DFT results

Crystal & Method & Remark & Result \\
\hline
dissociation of adsorbed CH$_2$CN into adsorbed CHCN and H on the N/Ti-terminated TiN(100) surface & harmonic transition-state theory on rev-vdW-DF2 & this method missed its lab check on barriers & log10(k$_1$/s⁻¹), forward step, T = 200 °C -4.8; log10(k$_1$/s⁻¹), forward step, T = 300 °C -1.8; log10(k$_1$/s⁻¹), forward step, T = 400 °C 0.4; log10(k$_{rev}$/s⁻¹) at 300 °C, per site at unit coverages 8.1 \\
MoOCl$_4$* + Si* → MoOCl$_3$* + SiCl* on Si-terminated Mo$_3$Si(110) & harmonic transition-state theory on r²SCAN+rVV10//rev-vdW-DF2 & the same calculation in rev-vdW-DF2 missed its lab check on barriers & 200 °C forward rate constant per site at unit coverages, log10(k/s⁻¹) 5.1; 300 °C forward rate constant per site at unit coverages, log10(k/s⁻¹) 6.5; 400 °C forward rate constant per site at unit coverages, log10(k/s⁻¹) 7.4; log10(k$_{rev}$/s⁻¹) at 300 °C, per site at unit coverages 3.2 \\